DFT results

compound & symmetry & system & theory & computed lowest direct band-gap energy E_dir [eV] \\
\hline
Rb3SiTe3 & C2/m, #12 & - & sX-LDA & 2.333 \\
Bi2O6Te & Cmce, #64 & (100)-plane biaxial strain: -3%, cell clamped out of plane & r2SCAN50 & 6.114 \\